Sr7PdRh8Te8O48 (C2) by hybrid DFT (HSE06) => calculated band gap Eg 1.9 eV
orthorhombic LiCaSb (Pnma, orthorhombic) by hybrid DFT (HSE06) => calculated smallest direct gap 1.22 eV, calculated band gap with SOC 1.06 eV
orthorhombic HfZr2N (Cmc21, orthorhombic), dilute Co impurity by DFT (r2SCAN) => dissolution energy of cobalt 1.20 eV, Co dissolution enthalpy under solute-saturated conditions 2.02 eV, ΔV_rel(Co) 9.5 Å³
cubic ordered Mg0.75Zn0.25O (Pm-3m, cubic) by DD-r2SCANH with spin-orbit coupling => excess of the smallest direct bandgap over the fundamental bandgap at the DD-r2SCANH level 1.07 eV
cubic ScMo (Pm-3m, cubic) by r2SCAN+rVV10 => magnetization M 0.0 μ_B/atom
parkerite-type Pd3Bi2Se2 by DFT (r2SCAN) => atomic volume 22 Å³/atom
Mg3Nb6O11 (P-3m1) by r2SCAN+rVV10 => calculated band gap Eg 0.5 eV
cubic CuMg26Se27 (Fm-3m, cubic) by DFT (r2SCAN) => atomic volume 20 Å³/atom